First-principles data

r²SCAN with a full core hole run on amorphous Ga-Zn oxide (Ga:Zn = 1:1), O atom (neighbours Ga at 1.87 Å (which has 4 O), Ga at 1.93 Å (3 O), Zn at 2.10 Å (4 O); 2.94 Å from the defect) at an O vacancy (charge 0; the missing O was bonded to 2 Ga and 1 Zn; nearest metals Ga at 1.2 Å, Ga at 1.6 Å, Zn at 2.1 Å, Zn at 2.8 Å and Ga at 3.2 Å), 1 eV broadening, energy scale calibrated to ZnO's measured peak (remark: not checked against measurements; a learned potential made the glass) finished: maximum cross-section σ_max of the 1st of 3 O K-edge absorption peaks = 1.40 Mb, peak absorption cross section at the oxygen K edge (2nd peak out of 3) = 0.80 Mb, O K-edge absorption cross section at the 3rd of 3 peaks = 0.62 Mb
r²SCAN ΔSCF on r²SCAN+rVV10 geometries run on α-cristobalite SiO2(101) surface with 4.9 single silanol groups per nm², C atom (in CH5GaN; bonded to 3 H and Ga) of the adsorbed product of the step O-GaMe2* + NH3 → O-GaMe(NH2)* + CH4 (earlier: GaMe3 binds at O-H and loses Me as CH4), areal coverage of 0.61 per square nanometer (remark: its lab check passed, but had no case like this; the product may have lower forms) finished: C 1s binding energy (referenced to the vacuum level of the adsorbate-free surface, calibrated to one measured line) = 289.99 eV
HSE06 run on interstitial C near the interface between nitrided SiO2 and the polar faces of 4H-SiC, 5.4 Å into the 4H-SiC from interface 2, the C face, (000-1), of 4H-SiC against nitrided SiO2, bonded to 1 C + 2 Si at charge +2, bonded to 4 Si at charge -2 (remark: one site in one model; this method missed its lab check) finished: thermodynamic transition level ε(+2/+1) relative to the 4H-SiC valence band maximum = 0.74 eV, E_CBM − ε(+2/+1) in 4H-SiC = 2.39 eV, (+2/+1) charge transition level above the a-SiO2 VBM = 3.08 eV, depth of the (+2/+1) defect level below the conduction band edge of amorphous SiO2 = 4.39 eV, thermodynamic transition level ε(+1/0) relative to the 4H-SiC valence band maximum = 1.49 eV, E_CBM − ε(+1/0) in 4H-SiC = 1.64 eV
PW6B95-D3(BJ)//ωB97X-D3(BJ) run on ligand-exchange pathway from Al(CH3)2Cl + SiF4 to Al(CH3)ClF + SiF3CH3 in the gas phase (remark: not checked against measurements) finished: enthalpy change of the reaction at 298 K = -57.4 kJ/mol
HSE06 on r²SCAN geometries run on a-InGaZnO (In:Ga:Zn = 2:3:1), O atom (bonded to 1 Ga and 2 Zn at 1.82 to 1.98 Å), quenched structure 5, no defects (remark: such values missed their lab check; a learned potential made the glass) finished: ¹⁷O quadrupolar coupling constant C_Q = 5.60 MHz
r²SCAN+rVV10//rev-vdW-DF2 run on surface reaction Si2Cl6(ads) → 2 SiCl3(ads) on Si-terminated C54-TiSi2(111) with 1.7 C6H6 per nm² coadsorbed, lateral cell area: 1.82 nm² (remark: the same calculation in rev-vdW-DF2 missed its lab check on clean surfaces' barriers; only an estimate, as no saddle converged; the clean surface's cell may differ in width; the clean surface's value is doubtful) finished: ETS(covered) − ETS(clean), both relative to the gas phase = -0.62 eV
DD-PBE0 on HSE06 geometries run on magnesium oxide, vacancy-B pair (VO–BMg), charge 0, spin 1/2, about Cs symmetry, nucleus: O with 6 Mg at 2.05 to 2.12 Å, 4.18 Å from the atom with the most spin, mean of 2 alike finished: ¹⁷O hyperfine coupling (Axx + Ayy + Azz)/3 = -21.9 MHz, anisotropic ¹⁷O hyperfine coupling constant b (A∥ = a + 2b) = -2.27 MHz, electric quadrupole interaction constant eQV_zz/h of O-17 = -0.14 MHz, local spin population from Voronoi analysis = 0.017 electrons
optB86b-vdW on r²SCAN geometries run on Ta in Im-3m, Y migration by the vacancy mechanism, on Ta's site, paired with a vacancy of Ta (remark: the same calculation in r2SCAN missed its lab check on differences between solutes; may not be converged with the cell's size) finished: activation energy for diffusion including vacancy formation, thermal equilibrium vacancies = 3.15 eV, extrinsic diffusion activation energy (fixed vacancy concentration) = -0.03 eV
r²SCAN-D4/SMD//B3LYP-D4 run on Si-Cl cleavage reaction between the HF2⁻ anion and halogen-etched silicon in aqueous media (cluster model: SiH(SiH3)2-Cl), 3 additional explicit water molecules, 1 M etchant, associative mechanism (remark: this method missed its lab check; no saddle was found, so a constrained structure stands in for it) finished: Gibbs free energy change ΔG on going from the separated reactants to the second TS (Si–Cl scission) at 25 °C = -3.4 kJ/mol
HSE06-D3(BJ)//r²SCAN+rVV10 run on HfF4(-111), reaction HfCl* + 3 F* → Hf vacancy + HfF3Cl(g) at a top Hf atom (originally bonded to 6 F), 1.78 nm² cell (remark: not checked against measurements) finished: energy to desorb the etch product = 2.78 eV
DD-PBE0 on HSE06 geometries run on bixbyite indium oxide in Ia-3, #206, Zn-N pair (ZnIn–NO), charge -1, spin 1/2, on the In site with 6 O at a mean 2.19 Å, about C1 symmetry, nucleus: O with 3 In at 2.13 to 2.22 Å and 1 Zn at 2.20 Å, 2.92 Å from the atom with the most spin finished: ¹⁷O hyperfine coupling (Axx + Ayy + Azz)/3 = -7.57 MHz, anisotropic ¹⁷O hyperfine coupling constant b (A∥ = a + 2b) = -4.24 MHz, electric quadrupole interaction constant eQV_zz/h of O-17 = 1.59 MHz, local spin population from Voronoi analysis = 0.022 electrons
r2SCAN run on interstitial H in amorphous In-Ga-Sn-Zn oxide (In:Ga:Sn:Zn = 2:1:1:2) (remark: a learned potential made the glass; not checked against measurements; the RPA puts such levels lower in energy; some of its traps are shallow in r2SCAN, and may ionise in a larger cell) finished: standard deviation among samples of the (+1/-1) adiabatic transition level, each charge's most stable site = 0.22 eV
RPBE ΔSCF on r²SCAN+rVV10 geometries run on clean TiN(100), surface Ti atom (bonded to 5 N, and to Co of the adsorbate; level with the adsorbate-free surface's top heavy atom) beside the adsorbed product of the step CCTBA → CO* + C11H10Co2O5* (CCTBA dissociates at its Co-C bond), areal coverage of 0.86 per square nanometer (remark: its lab check passed, but had no case like this; its calibration, in a metal, may not carry over; the product may have lower forms) finished: EB(Ti 2p3/2) (EF = 0, calibrated to one experimental line) = 454.98 eV
rev-vdW-DF2 run on amorphous InGaZnO4 with 6.9 OH per nm², band of the O-H stretch of OH bonded to Ga and In (one mode per cell) at the reacting site after the step O-H* + AlMe3 → O-AlMe2* + CH4, 1.2 nm² cell (remark: not checked against measurements; one small patch, and a learned potential made the glass; the product may have lower forms) finished: infrared intensity I⊥ (per cell, field perpendicular to the surface plane) = 22 km/mol
LDA run on Cd-doped rock-salt MgO (4 Cd replacing Mg in 16 formula units), single SQS cell clamped at its stress-free shape and volume, P1 space group, pseudocubic setting with a ≤ b ≤ c, one domain, T = 0 K (remark: the same calculation in r2SCAN+rVV10 missed its lab check; r2SCAN+rVV10 misses the rise in permittivity seen in real (Be,Mg)O films) finished: mean static relative permittivity = 14.3, total (electronic + ionic) dielectric constant along a = 13.9, total (electronic + ionic) dielectric constant along b = 14.5, total (ionic + electronic) dielectric constant in the c direction = 14.6
RPBE//rev-vdW-DF2 run on reaction 1/2 [RuF5]2(g) + 6 Al(CH3)3(g) → RuAl(s) + 5 Al(CH3)2F(g) + 8 CH3(g) (remark: this method missed its lab check, putting depositions too far uphill) finished: reaction energy from total electronic energies = 1.73 eV, free energy change of the reaction at 200 °C, 1 bar of each gas = -3.36 eV, free energy change of the reaction at 300 °C, 1 bar of each gas = -4.28 eV, free energy change of the reaction at 400 °C, 1 bar of each gas = -5.19 eV
PBE0-D3(BJ)//ωB97X-D3(BJ) run on reactant complex of the gas-phase abstraction Ru(CH3)Cp(CO)2 + Cl → Ru(CH2)Cp(CO)2 + HCl, doublet spin state (remark: not checked against measurements) finished: ΔH_298 with respect to the isolated reactants = -83.4 kJ/mol
optB88-vdW//rev-vdW-DF2 run on HCOOH* dissociation to COOH* and H* on the Rh(111) surface at a Cp precoverage of 1.3 nm⁻², lateral cell area: 1.57 nm² (remark: the same calculation in rev-vdW-DF2 missed its lab check on clean surfaces' barriers; the clean surface's cell may differ in width; the clean surface's value is doubtful) finished: ETS(covered) − ETS(clean), both relative to the gas phase = -0.09 eV
RPBE//rev-vdW-DF2 run on the reaction Pt(CH3)3(Cp)* → Pt(CH2)(CH3)2(Cp)* + H* on Si-terminated PtSi(011) (axes b < a < c) precovered with 3.8 CH3 per nm², 1.58 nm² cell (remark: the reactant is unbound in this method, so this means little) finished: intrinsic activation energy of the surface step, from the adsorbed reactant = 1.72 eV
r2SCAN run on HZO in Pc, #7, Ta-Si pair (TaHf–SiHf), defect with net charge +1 in the polar orthorhombic polymorph, (001) planes occupied alternately by hafnium and zirconium (remark: such values missed their lab check, which had only other elements) finished: Zr 3d EB(defective) − EB(pristine) in the initial-state picture for an atom 4.4 Å from the defect centre = 0.12 eV, Zr 3d EB(defective) − EB(pristine) in the initial-state picture for an atom 4.5 Å from the defect centre = 0.51 eV
binary-encounter-Bethe (BEB) theory on G0W0 levels//ωB97X-D3(BJ) run on gaseous Ir(NH2), name: amidoiridium (remark: not checked against measurements) finished: total electron-impact ionization cross section at 8 eV = 0.0431 Å², total electron-impact ionization cross section at 10 eV = 0.863 Å², total electron-impact ionization cross section at 12 eV = 2.10 Å², total electron-impact ionization cross section at 15 eV = 3.83 Å², total electron-impact ionization cross section at 20 eV = 6.20 Å², total electron-impact ionization cross section at 30 eV = 9.01 Å²
RPBE//rev-vdW-DF2 run on splitting of CHCCHCHCHC* into CHCHCHC* and CHC* on the (010) face of NiSi terminated by nickel and silicon (b the shortest axis, c the longest) (remark: the surface itself rearranges; a much lower path may exist) finished: intrinsic activation energy of the surface step, from the adsorbed reactant = 1.89 eV
r²SCAN-D4//rev-vdW-DF2 run on gaseous CdBr2 in the saturated vapor over solid CdBr2, layer structure, SG P63mc, 2 f.u./primitive cell (remark: the same calculation in rev-vdW-DF2 missed its lab check on differences between like compounds; melting and decomposition are ignored) finished: gas-phase mole fraction at the 1 Torr saturation temperature = 0.99
rev-vdW-DF2 run on Si2H6 adsorbed on Si-terminated tetragonal MoSi2(112) precovered with 3.6 (Cp) per nm², lateral cell area: 1.65 nm² (remark: the search may have missed a lower arrangement of the layer) finished: largest Si-H bond length inside the adsorbate = 1.50 Å, Si–Si bond length in the adsorbate = 2.35 Å
HSE06 run on wurtzite GaN in P63mc, K on Ga's site, charge -1, spin 1/2, about Cs symmetry, nucleus: Ga with 4 N at 1.93 to 1.95 Å, 4.59 Å from the atom with the most spin, mean of 2 alike finished: CQ(⁶⁹Ga) = -3.69 MHz, quadrupole asymmetry parameter = 0.39, local spin population from Voronoi analysis = 0.004 electrons, p-orbital spin population in the atom's PAW sphere = 0.004 electrons, d-orbital spin population in the atom's PAW sphere = 0.001 electrons
RPBE on rescaled r²SCAN geometries run on ruthenium in P63/mmc, #194, cleavage fracture on a (0001) plane decorated with Cr_Ru substitutional defects, 1 Cr per 4 primitive in-plane unit cells (planar density 3.95 × 10¹⁴ cm⁻²), electrically neutral cell, fracture plane between layers initially 2.13 Å apart (remark: not checked against measurements; may be of another magnetic state) finished: energy per unit cross-sectional area to cleave into two relaxed surfaces = 4.90 J m⁻²
r2SCAN run on amorphous Ga-Zn oxide (Ga:Zn = 1:2), Zn atom (bonded to 4 O; 2.65 Å from the defect) at an O vacancy holding two H (charge +2; as one H on metal and a hydroxyl; the missing O was bonded to 4 Zn; nearest metals Zn at 1.8 Å, Zn at 1.9 Å, Zn at 2.1 Å, Zn at 2.4 Å and Zn at 3.4 Å) (remark: not checked against measurements; a learned potential made the glass; without the cell's charged background, about 0.2 eV higher per unit of positive charge; with the core hole its sign may differ) finished: Zn 1s binding energy shift in the initial-state approximation, relative to the Zn mean in the pristine film = -0.01 eV, Zn 1s binding energy shift in the initial-state approximation, relative to the same atom without the defect = 0.16 eV
G0W0@ωB97X-D3(BJ)//ωB97X-D3(BJ) run on gaseous BBr3(NHMe2), name: tribromo(dimethylamine)boron finished: EB of occupied level 13 (numbered from the HOMO, degenerate levels grouped) = 19.2 eV
r²SCAN-D4//ωB97X-D3(BJ) run on protolytic elimination of HF from Al(CH3O)F2 + CH3OH to form Al(CH3O)2F in the gas phase finished: enthalpy change of the reaction at 298 K = 46.4 kJ/mol
r²SCAN on HSE06 geometries run on 3C-silicon carbide in F-43m, #216, Pt-on-Si substitution (PtSi), 3C polytype, charge +1, spin 1/2, about C1 symmetry, nucleus: Si with 4 C at 1.88 Å, 3.1 Å from the atom with the most spin (remark: the isotropic part lacks core polarization) finished: isotropic hyperfine interaction with the ²⁹Si nucleus = 13.7 MHz, b(²⁹Si) (A∥ = a + 2b) = 0.36 MHz
PBEsol + spin-orbit coupling + Landauer transport run on Zn at the Σ = 5 (310)[001] symmetric tilt grain boundary in bcc W, taking the place of tungsten atoms, 3.15 solute atoms per square nanometre (remark: the same calculation in r2SCAN missed its lab check on pure metals' clean boundaries; may not be converged) finished: ΔRA relative to the clean boundary = 0.52 fΩ m², area-specific resistance = 1.76 fΩ m², mean electron reflectance = 58.7 %, Landauer–Büttiker conductance per unit area = 0.3335 ×10¹⁵ S/m²
rev-vdW-DF2 on r²SCAN+rVV10 geometries run on glassy Sc2O3, one Ne atom, lowest-energy site in one cell, centered 2.06 Å from the nearest atom of the pristine glass, shortest contact Ne–O 2.33 Å (remark: not checked against measurements; a learned potential made the glass) finished: gas insertion energy E_ins (w.r.t. the free gas, negative for binding) = 1.25 eV